[HSE06, on the structure from r2SCAN, of the electrons alone, at long wavelengths] NaCl-type SrSe: refractive index in HSE06 = 2.154, birefringence in HSE06 = 0.000; vs experiment: refractive index = 2.22 (at 589 nm)
[DFT (r2SCAN)] Sr2(CN2)F2 (P-3m1): volume = 16.8 Å³/atom
[r2SCAN+D4] C3O6N8 (P21212): density = 1.95 g/cm³, energy above competing phases = 931 meV/atom
[DFT (r2SCAN)] KCo2Se2 (I4/mmm), no spin: bulk modulus = 56 GPa
[RPA on RPBE's orbitals, for r2SCAN's lowest face] SrCaO2 (P4/mmm): surface energy by the RPA = 0.69 J/m²
[the RPA on a reaction (on r2SCAN's orbitals)] Rh6Ga5 (Immm): energy to give off solid Ga by the RPA = 1.39 eV per Ga atom
[AFQMC on cohesion (with the RPA's size correction)] zinc-blende ZnS: cohesive energy by AFQMC = 3.21 eV per atom, share of the cohesive energy that comes from correlation = 36.7 %; vs experiment: cohesive energy = 609 kJ/mol (zinc blende)
[r2SCAN+U] Ni2Mo3O8 (P63mc): shear modulus = 63 GPa, Young's modulus = 170 GPa
[r2SCAN, quasi-harmonic to first order] MAX-phase Ti2GaN: mean linear thermal expansion at 300 K by r2SCAN = 8.0 10⁻⁶/K, mean linear thermal expansion from 300 to 1000 K by r2SCAN = 9.3 10⁻⁶/K, mean Grüneisen parameter at 300 K by r2SCAN = 1.52, thermal pressure coefficient at 300 K by r2SCAN = 4.00 MPa/K, thermal expansion along a at 300 K by r2SCAN = 8.7 10⁻⁶/K, thermal expansion along b at 300 K by r2SCAN = 8.7 10⁻⁶/K
[DFT (r2SCAN)] Ti2Ge3 (Cmce), (130) slab: work function = 4.48 eV
[hybrid DFT (HSE06)] La2OsB10 (Pbam): calculated band gap = 0.00 eV
[DFT (r2SCAN)] Al4TiO8 (C2/m): energy of formation = -3.29 eV/atom
[r2SCAN+U] Nd2NiO4 (Cmce): energy of formation = -2.97 eV/atom
[PBEsol+DMFT at 600 K with a fixed double counting, paramagnetic] Ta3AlC2 MAX phase: paramagnet's gap by DMFT = 0.0 eV, mass enhancement by DMFT = 1.06, electronic heat capacity coefficient γ by DMFT, per formula unit = 1.1 mJ/(mol K²), largest instantaneous local moment along one axis by DMFT = 1.67 μB, paramagnet's largest lasting local moment along one axis by DMFT = 0.07 μB
[DFT (r2SCAN)] Cu4MnSe4 (I-42m), (105) slab: work function = 5.60 eV
[DFT (r2SCAN)] Si(CN2)2 (Pn-3m): volume = 20.9 Å³/atom
[DFT (r2SCAN)] YZr5N6 (P-3m1): density = 7.02 g/cm³, cohesive energy = 7.05 eV/atom, states at Fermi level = 0.285 per eV per atom
[DFT (r2SCAN)] Y4Co3Ga16 (P4/mmm): density = 6.95 g/cm³, energy above competing phases = -10 meV/atom, cohesive energy = 3.82 eV/atom, states at Fermi level = 0.16 per eV per atom
[r2SCAN+rVV10] Cs2WS4 (Pnma), (102) slab: surface energy = 0.24 J/m2
[DFT (r2SCAN)] Fe2Cd (Fd-3m), (210) slab: surface energy = 1.58 J/m2
[r2SCAN+U] Cu2CoO4 (Fd-3m): shear modulus = 66 GPa, Young's modulus = 177 GPa
[r2SCAN+D4] C3N3F3 (C2/c): density = 1.86 g/cm³, energy above competing phases = 174 meV/atom
[DFT (r2SCAN)] Gd3AlO6 (Cmc21): shear modulus = 65 GPa, Young's modulus = 170 GPa
[DFT (r2SCAN)] Nb3Fe20B6 (Fm-3m): density = 7.77 g/cm³, energy above competing phases = 83 meV/atom, cohesive energy = 5.33 eV/atom, states at Fermi level = 0.54 per eV per atom